Computed values

formula; symmetry; system; method; electron work function [eV]
MgRh3In2; P-3m1; (10-10) surface, 11.6 Å film; PBEsol; 4.40